DFT results

[TASK] CuAuK2Te2 (C2/m, no. 12): harmonic mean of the directional hole effective masses = 0.439 m₀
[BEEF-vdW] MoKCs2Br3F3 (Fmm2, no. 42) (remark: doubtful): harmonic mean of the directional hole effective masses = 7.261 m₀
[SCAN+rVV10] BeAg2TiSe4 (I-4): harmonic mean of the directional hole effective masses = 1.154 m₀
[r2SCAN] ordered Mg0.6Zn0.4O (C2/m, no. 12) (remark: doubtful): harmonic mean of the directional hole effective masses = 1.007 m₀
[AK13] K4ZnSb2 (R-3m) (remark: doubtful): harmonic mean of the directional hole effective masses = 4.858 m₀
[r2SCAN+D3(BJ)] Sb3GaSe3STe2 (Cm, no. 8): harmonic mean of the directional hole effective masses = 0.411 m₀, Voigt–Reuss–Hill shear modulus = 15.79 GPa, isotropic Young's modulus in the Voigt–Reuss–Hill (VRH) scheme = 39.57 GPa, maximum zone-centre phonon frequency ω_max of the modelled cell = 253.5 1/cm, ΔE_mix vs. Cm Sb3GaSe4Te2 and Cm Sb3GaS4Te2 = -6.964 meV atom⁻¹, VRH Poisson's ratio = 0.253
[r2SCAN] In2SSe2 (Cc, no. 9): harmonic mean of the directional hole effective masses = 0.603 m₀
[PBEsol] ZnHg2CdS4 (P3m1, no. 156) (remark: doubtful: the gap is so narrow that the bands may be inverted): harmonic mean of the directional hole effective masses = 0.112 m₀